DFT results

Mg2Pd2CuZn5 [P4/mbm]
functional: r²SCAN
width of the hyperbolic region: 0.00 eV
mean interband ε″ (800–2500 nm): 66

Mg<sub>2</sub>MnNi<sub>3</sub> [P6<sub>3</sub>/mmc]
functional: r²SCAN
width of the hyperbolic region: 0.00 eV
mean interband ε″ (800–2500 nm): 39

ZrTiCu<sub>2</sub> [P4/mmm]
functional: r²SCAN
width of the hyperbolic region: 0.00 eV
mean interband ε″ (800–2500 nm): 41

Mg<sub>8</sub>Ag<sub>2</sub>Sn [Imm2]
functional: r²SCAN
width of the hyperbolic region: 0.00 eV
mean interband ε″ (800–2500 nm): 56